DFT results

When Si–Si scission by aqueous HF/H3O⁺ in SiHF2-SiH3 (Si cluster model) (3 further explicit waters, etchant at 1 mol/L, its parts already together, associative path) is calculated with PBE0-D3(BJ)/SMD//B3LYP-D4 (remark: this method missed its lab check; the change with temperature is unreliable), the log10 of the Eyring rate per bond in s⁻¹ (80 °C, 1 mol/L of preassociated etchant) is -5.6.

When the attack of H3PO4 on SiF3-OGa(OH)2(H2O) (a cluster representing gallium silicate) that breaks the Si–O bond in water (3 further explicit waters, etchant at 1 mol/L, associative path) is calculated with LC-ωPBE-D3(BJ)/SMD//B3LYP-D4 (remark: this method missed its lab check; the change with temperature is unreliable; the metal has fewer neighbors than in many solids, so may react far more easily than its film; the metal may hold too few waters; forms with a further bridge, which can be much lower, were left out), the log10 of the Eyring rate per bond in s⁻¹ (80 °C, 1 mol/L of etchant) is 7.7 and the log10 of the Eyring rate per bond in s⁻¹ (160 °C, 1 mol/L of etchant) is 7.1.

We ran ωB97M-V/C-PCM//B3LYP-D4 on the aqueous cleavage of the Ti-O bond of Ti(OH)3-OTi(OH)3 (a cluster model of TiO2) by water (1 further explicit water, in pure water, hydrolysis) (remark: this method missed its lab check; the change with temperature is unreliable; the metal has fewer neighbors than in many solids, so may react far more easily than its film; the metal may hold too few waters; ωB97M-V's barriers on metals are below measured ones; forms with a further bridge, which can be much lower, were left out) and found that its log10 of the Eyring rate per bond in s⁻¹ (80 °C, in pure water) is 5.7 and its log10 of the Eyring rate per bond in s⁻¹ (160 °C, in pure water) is 5.5.

We ran ωB97M-V/C-PCM//B3LYP-D4 on aqueous-phase scission of the tantalum–oxygen bond in TaO(OH)2-OTaO(OH)2 (a molecular model for Ta2O5) by the OH⁻ ion (1 further explicit water, etchant at 1 mol/L, hydrolysis) (remark: this method missed its lab check; the change with temperature is unreliable; the metal has fewer neighbors than in many solids, so may react far more easily than its film; the metal may hold too few waters; with so few waters the barrier may be far off; ωB97M-V's barriers on metals are below measured ones; forms with a further bridge, which can be much lower, were left out) and found that its log10 of the Eyring rate per bond in s⁻¹ (80 °C, 1 mol/L of etchant) is 2.8.

When the aqueous cleavage of the Si-O bond of Si(GeH3)3-OH (a cluster model of SiGe) by HF (3 further explicit waters, etchant at 1 mol/L, associative path) is calculated with r2SCAN-D4/SMD//B3LYP-D4 (remark: this method missed its lab check; the change with temperature is unreliable), the log10 of the Eyring rate per bond in s⁻¹ (80 °C, 1 mol/L of etchant) is 3.1.

When the aqueous cleavage of the Ge-H bond of Ge(SiH3)3-H (a cluster model of SiGe) by water (helped by NH3) (3 further explicit waters, etchant at 1 mol/L, direct path with no adduct) is calculated with PBE0-D3(BJ)/SMD//B3LYP-D4 (remark: this method missed its lab check; the change with temperature is unreliable; ωB97M-V's barriers for Ge and SiGe are far above those from measured etch rates), the log10 of the Eyring rate per bond in s⁻¹ (80 °C, 1 mol/L of etchant) is -8.4.

We ran ωB97M-V/C-PCM//B3LYP-D4 on the aqueous cleavage of the Sn-O bond of Sn(OH)3-OGa(OH)2(H2O) (a cluster model of an oxide of In, Ga, Zn or Sn, such as IGZO or ITO) by HF with H3O⁺ (3 further explicit waters, etchant at 1 mol/L, its parts already together, a path on which the metal first binds the new group) (remark: this method missed its lab check; the metal has fewer neighbors than in many solids, so may react far more easily than its film; the metal may hold too few waters; ωB97M-V's barriers on metals are below measured ones; forms with a further bridge, which can be much lower, were left out) and found that its log10 of the Eyring rate per bond in s⁻¹ (25 °C, 1 mol/L of preassociated etchant) is -0.1.

We ran LC-ωPBE-D3(BJ)/SMD//B3LYP-D4 on solution-phase Si–Br scission by HF (halogen-etched silicon model cluster SiH2(SiH3)–Br, water as solvent) (3 further explicit waters, etchant at 1 mol/L, associative path) (remark: this method missed its lab check; the change with temperature is unreliable; rough, as its top isn't a saddle) and found that its log10 of the Eyring rate per bond in s⁻¹ (80 °C, 1 mol/L of etchant) is 6.9.

When aqueous Ge-Si scission with the HF/H3O⁺ pair as the etchant (GeH(SiH3)(OH)-SiH3 cluster for SiGe) (3 further explicit waters, etchant at 1 mol/L, its parts already together, direct path with no adduct) is calculated with r2SCAN-D4/SMD//B3LYP-D4 (remark: this method missed its lab check; the change with temperature is unreliable; ωB97M-V's barriers for Ge and SiGe are far above those from measured etch rates), the log10 of the Eyring rate per bond in s⁻¹ (80 °C, 1 mol/L of preassociated etchant) is -11.1.

We ran r2SCAN-D4/SMD//B3LYP-D4 on the oxidation of the Ge–Si bond in the SiGe cluster model GeH(OH)2-SiH3 by H2SO5 in aqueous solution (3 further explicit waters, etchant at 1 mol/L, its parts already together, multistep oxidation) (remark: this method missed its lab check; the change with temperature is unreliable; ωB97M-V's barriers for Ge and SiGe are far above those from measured etch rates) and found that its log10 of the Eyring rate per bond in s⁻¹ (80 °C, 1 mol/L of preassociated etchant) is 1.4 and its log10 of the Eyring rate per bond in s⁻¹ (130 °C, 1 mol/L of preassociated etchant) is 1.6.

We ran ωB97M-V/C-PCM//B3LYP-D4 on the etch reaction of Ge(OH)3-GeH3 with N(CH3)4⁺/OH⁻ (germanium cluster model, Ge-Ge bond breaking, aqueous) (3 further explicit waters, etchant at 1 mol/L, its parts already together, associative path) (remark: this method missed its lab check; the change with temperature is unreliable; ωB97M-V's barriers for Ge and SiGe are far above those from measured etch rates) and found that its log10 of the Eyring rate per bond in s⁻¹ (80 °C, 1 mol/L of preassociated etchant) is 3.8.

When the aqueous cleavage of the Si-O bond of SiF3-OZr(OH)3 (a cluster model of a silicate of Zr) by HF with H3O⁺ (3 further explicit waters, etchant at 1 mol/L, its parts already together, associative path) is calculated with r2SCAN-D4/SMD//B3LYP-D4 (remark: this method missed its lab check; the change with temperature is unreliable; the metal has fewer neighbors than in many solids, so may react far more easily than its film; the metal may hold too few waters; forms with a further bridge, which can be much lower, were left out), the log10 of the Eyring rate per bond in s⁻¹ (80 °C, 1 mol/L of preassociated etchant) is 6.8.

When the cleavage of the Si–C bond in Si(OH)3-CH2Si(OH)3 (model cluster for SiC or SiCO) by aqueous HF2⁻ (3 further explicit waters, etchant at 1 mol/L, associative path) is calculated with LC-ωPBE-D3(BJ)/SMD//B3LYP-D4 (remark: this method missed its lab check; the change with temperature is unreliable), the log10 of the Eyring rate per bond in s⁻¹ (80 °C, 1 mol/L of etchant) is -12.3.

We ran PBE0-D3(BJ)/SMD//B3LYP-D4 on the aqueous In(OH)2(H2O)-PH2 + H2SO4 reaction (In–P cleavage, InP cluster model) (3 further explicit waters, etchant at 1 mol/L, its parts already together, a path on which the metal first binds the new group) (remark: this method missed its lab check; the change with temperature is unreliable; the metal has fewer neighbors than in many solids, so may react far more easily than its film; the metal may hold too few waters; ωB97M-V's barriers on metals are below measured ones) and found that its log10 of the Eyring rate per bond in s⁻¹ (80 °C, 1 mol/L of preassociated etchant) is 1.9.

We ran ωB97M-V/C-PCM//B3LYP-D4 on the aqueous cleavage of the Si-Si bond of SiF3-Si(GeH3)3 (a cluster model of SiGe) by OH⁻ (3 further explicit waters, etchant at 1 mol/L, associative path) (remark: this method missed its lab check; the change with temperature is unreliable) and found that its log10 of the Eyring rate per bond in s⁻¹ (80 °C, 1 mol/L of etchant) is 5.3.

We ran PBE0-D3(BJ)/SMD//B3LYP-D4 on acid hydrolysis of the In–P bond in the InP cluster model InCl2(H2O)-PH2 by aqueous H3O⁺ (3 further explicit waters, etchant at 1 mol/L, hydrolysis) (remark: this method missed its lab check; the change with temperature is unreliable; the metal has fewer neighbors than in many solids, so may react far more easily than its film; the metal may hold too few waters; ωB97M-V's barriers on metals are below measured ones) and found that its log10 of the Eyring rate per bond in s⁻¹ (80 °C, 1 mol/L of etchant) is 2.7 and its log10 of the Eyring rate per bond in s⁻¹ (160 °C, 1 mol/L of etchant) is 2.8.